Computed values

GGA-PBEsol predicts that Nb5Pd4P4 (I4/m) has a calculated Eg of 0.00 eV.

HSE gives Tl2MnSnTe4 (I-42m) a calculated Eg of 0.92 eV.